cesium rubidium oxide (CsRbO) (space group R-3m, #166) was studied in vdW-DF3-opt2, where its crystallographic density Dx equals 4.30 g/cm3 and its energy above the convex hull of competing phases equals 15 meV atom⁻¹.

Within PBE, potassium lead fluoride (KPbF3) (space group R3c, #161) (compare: mixture) is found to have a PBE-optimized volume of 20.85 Å³/atom and a PBE formation energy of -2.513 eV atom⁻¹.

CdBe3Te4 (space group I-42m) was studied in PBE, where its crystallographic density Dx equals 5.26 g/cm3, its energy above the convex hull of competing phases equals 43 meV atom⁻¹ and its atomisation energy per atom equals 3.04 eV atom⁻¹.

barium lanthanum scandium oxide (BaLaScO4) (space group P2_1, #4) was studied in r²SCAN, where its cell volume per atom equals 15.7 Å³/atom.

Within r2SCAN+rVV10, Tl2SnSb2Te6 (space group P-3) is found to have a crystallographic density Dx of 6.53 g/cm3, an energy above the convex hull of competing phases of 58 meV atom⁻¹ and an atomisation energy per atom of 2.79 eV atom⁻¹.

Within r²SCAN, RuVSbO6 (space group P42nm) is found to have a cell volume per atom of 10.8 Å³/atom.

Within r²SCAN, rubidium palladium hydride (RbPdH) (space group Cmcm, #63) is found to have an energy above the convex hull of competing phases of -9 meV atom⁻¹.

Within r²SCAN, FeOsSi2 (space group Fm-3m) is found to have a ΔEf of -0.26 eV atom⁻¹.

Within r²SCAN, GeReO4 (space group C2/m, #12) is found to have a maximum on-site magnetic moment of 0.83 μ_B, a μ0M of 0.00 T and an energy by which FM order is favored over the best competing order of -165 meV per magnetic atom.

hafnium osmium telluride (Hf2OsTe2) (space group R-3m, #166) was studied in r²SCAN, where its cell volume per atom equals 26.3 Å³/atom.

Within r2SCAN+rVV10, 2H-NbLiSe2 is found to have a ΔEf of -1.25 eV atom⁻¹.

ScTaPt2Sn2 intermetallic (space group I-42d, #122) was studied in r2SCAN+rVV10, where its cell volume per atom equals 20.5 Å³/atom.

Within r²SCAN, V2O5P (space group P-1, #2) is found to have a ΔEf of -2.45 eV atom⁻¹.

Within r²SCAN, SnTl4TeS2 (space group I4/mcm, #140) (treated as non-magnetic) is found to have a calculated min. direct gap of 0.31 eV.

sodium copper aluminum phosphide (Na2CuAlP2) (space group Ibam, #72) was studied in r²SCAN, where its net magnetization equals 0.00 μB per atom.

Within r²SCAN, lithium yttrium scandium oxide (Li2YScO4) (space group I-4m2, #119) is found to have a net magnetization of 0.00 μB per atom.